GdCo4B4 (P42/nmc): calculated and measured properties

### Lattice constant c
| source | value | notes |
|---|---|---|
| experiment | 7.049 Å | 298 K |
| PBE | 7.005 Å | calculated |
| PBE+U | 7.012 Å | calculated |

### Lattice constant a
| source | value | notes |
|---|---|---|
| experiment | 5.043 Å | 298 K |
| PBE+U | 5.022 Å | calculated |
| PBE | 5.017 Å | calculated |